Simulation summary

Task: estimate the r²SCAN result for Zr2Cr4Ge3C3 (C2/c).
Answer: minimum Cr–C interatomic distance 2.02 angstrom, minimum Zr–C interatomic distance 2.26 angstrom and minimum Cr–Ge interatomic distance 2.65 angstrom

Q: What does r²SCAN give for Ca6Zn5Sn (Immm, No. 71)?
A: The minimum Ca–Zn interatomic distance is 3.15 angstrom and the minimum Ca–Sn interatomic distance is 3.23 angstrom.

Q: What does r2SCAN+U give for Sr2FePuO6 (P21/c, No. 14)?
A: The minimum Fe–O interatomic distance is 2.02 angstrom, the minimum Pu–O interatomic distance is 2.13 angstrom and the minimum Sr–O interatomic distance is 2.54 angstrom.

Q: What does r²SCAN give for Ni2Pt3 (P-1)?
A: The minimum Ni–Pt interatomic distance is 2.55 angstrom.

Task: estimate the r²SCAN result for BaAu2O2 (I41/amd, No. 141).
Answer: minimum Au–O interatomic distance 2.03 angstrom and minimum Ba–O interatomic distance 2.61 angstrom

Q: What does r²SCAN give for Ca2Pt6SnB (R-3m)?
A: The minimum Pt–B interatomic distance is 2.08 angstrom, the minimum Pt–Sn interatomic distance is 2.64 angstrom and the minimum Ca–Pt interatomic distance is 3.05 angstrom.

Task: estimate the r²SCAN result for Cs2NaAu2 (C2/c, No. 15).
Answer: Au–Au nearest-neighbor distance 2.91 angstrom, minimum Na–Au interatomic distance 3.08 angstrom and minimum Cs–Au interatomic distance 3.59 angstrom

Q: What does r²SCAN give for Li2PaZrS4 (P2/m, No. 10)?
A: The minimum Li–S interatomic distance is 2.61 angstrom, the minimum Zr–S interatomic distance is 2.65 angstrom and the minimum Pa–S interatomic distance is 2.72 angstrom.

Q: What does r²SCAN give for Nd2Te4O11 (C2/c, No. 15)?
A: The minimum Te–O interatomic distance is 1.84 angstrom and the minimum Nd–O interatomic distance is 2.38 angstrom.

Task: estimate the r²SCAN result for BaCo4Sn12 (Im-3).
Answer: minimum Co–Sn interatomic distance 2.56 angstrom and minimum Ba–Sn interatomic distance 3.53 angstrom

Task: estimate the r²SCAN result for Y2Cu2Zn (P4/mbm, No. 127).
Answer: Cu–Cu nearest-neighbor distance 2.46 angstrom, minimum Y–Cu interatomic distance 2.80 angstrom and minimum Cu–Zn interatomic distance 2.90 angstrom

Q: What does r²SCAN give for KLiSO4 (Pna21, No. 33)?
A: The minimum S–O interatomic distance is 1.47 angstrom, the minimum Li–O interatomic distance is 1.90 angstrom and the minimum K–O interatomic distance is 2.74 angstrom.

Q: What does r²SCAN give for YCoZn4 (Pmma)?
A: The minimum Co–Zn interatomic distance is 2.34 angstrom and the minimum Y–Co interatomic distance is 2.66 angstrom.

Q: What does r²SCAN give for V2WFe (Pmma, No. 51)?
A: The minimum V–Fe interatomic distance is 2.51 angstrom and the minimum V–W interatomic distance is 2.60 angstrom.

Task: estimate the r²SCAN result for ZrVCo4 (F-43m, No. 216).
Answer: Co–Co nearest-neighbor distance 2.39 angstrom, minimum V–Co interatomic distance 2.81 angstrom and minimum Zr–Co interatomic distance 2.82 angstrom

Task: estimate the r²SCAN result for Au5Ga2Bi2 (P-1, No. 2).
Answer: minimum Au–Ga interatomic distance 2.52 angstrom and minimum Au–Bi interatomic distance 2.84 angstrom